DFT results

formula; space group; case; theory; remark; surface formation energy [J/m2]
corundum-type Lu2S3; -; (0001) surface plane, thickness t = 9.0 Å; r2SCAN+D4; doubtful: it includes the strain energy of another functional's geometry; 0.39
ordered Mg0.5Cd0.5S0.5Se0.5; P3m1, no. 156; (11-20) surface plane, thickness t = 8.3 Å; MACE-MPA-0 (machine-learned potential); -; 0.35
LuSi2; P6/mmm, no. 191; (11-20) surface plane, thickness t = 10.2 Å; PET-OMat-S (machine-learned potential); -; 0.67
Li2O; Fm-3m; (111) surface, 13.4 Å film; PBEsol+D3; doubtful: it includes the strain energy of another functional's geometry; 0.97
TlVC2; R3m; (11-20) surface, 7.0 Å film; DFT-PBE; -; -0.58
In3Al3P3Sb2As; P31m, no. 157; (10-10) surface plane, thickness t = 6.3 Å; DFT-r2SCAN; -; 0.49
SrPd2As2; P4/nmm, no. 129; (1 0 0) surface plane, thickness t = 6.7 Å; optB86b-vdW; doubtful: it includes the strain energy of another functional's geometry; 1.01
InBr; Cmcm, no. 63; (0 1 0) surface plane, thickness t = 18.1 Å; PET-MAD-S 1.6 (machine-learned potential); -; 0.09
Ge4Si3C; P3m1, no. 156; (11-20) surface plane, thickness t = 9.5 Å; PW91; doubtful: it includes the strain energy of another functional's geometry; 0.73
orthorhombic CsAgCl2; -; (0 0 1) surface plane, thickness t = 5.8 Å; DFT-PBE; -; 0.11
TiSi; Cmmm; (100) surface, 5.4 Å film; DFT-PBE; doubtful: it includes the strain energy of another functional's geometry; 1.48
IrRhNiAl3; P4mm, no. 99; (1 1 0) surface plane, thickness t = 4.2 Å; PET-OMat-S (machine-learned potential); -; 1.77
Ta3N5; Cmcm; (001) surface, 5.2 Å film; PET-OMat-S (machine-learned potential); -; 1.79
RhCo; R-3m, no. 166; (10-10) surface plane, thickness t = 6.1 Å; DFT-PBE; -; 2.23
In2Ga2AlAs5; R3m; (11-20) surface, 4.2 Å film; DFT-PBE; -; 0.39
B20 NiSi; P213, no. 198; (0 0 1) surface plane, thickness t = 4.5 Å; DFT (LDA); doubtful: it includes the strain energy of another functional's geometry; 1.50